Simulation summary

Q: What does PBE give for a 2D sheet of ReMoW$_2$S$_8$?
A: The work function is 4.18 eV.

Q: What does LDA give for wurtzite ZnS (10$\bar{1}$0) (slab thickness = 10.0 Å) (remark: doubtful: it includes the strain energy of another functional's geometry)?
A: The surface energy σ is 0.65 J m⁻².

Q: What does PBEsol give for AgBiS$_2$ (11$\bar{2}$0) (#166) (slab thickness = 8.0 Å)?
A: The calculated VBM–CBM gap is 0.78 eV.
As measured, bulk AgBiS2 (phase not stated) has a band gap of 0.9 eV (reflectivity).

Task: estimate the PBEsol+D3 result for BaSeS$_3$ (100) (#11) (slab thickness = 21.7 Å).
Answer: VBM depth below vacuum 4.79 eV

Task: estimate the PBE+D3(BJ) result for substitutional carbon on the nitrogen site in GeSi$_2$N$_4$ (#122) (1 out of 16).
Answer: net spin magnetisation per cell 1 Bohr magnetons and largest on-site spin moment 0.229 Bohr magnetons

Q: What does LDA give for a 2D sheet of Fe$_2$AsI (#99) (2L) (remark: doubtful)?
A: The work function is 5.28 eV.

Task: estimate the r2SCAN result for CuNiSn$_8$ (#21).
Answer: formation enthalpy 0.06 eV per atom

Task: estimate the PBE result for neutral mercury on the cadmium site in CdHgSeTe (#156) (36-atom cell, chemical potentials of the pure elements) (remark: doubtful: it includes the strain energy of another functional's geometry).
Answer: formation energy 0.70 eV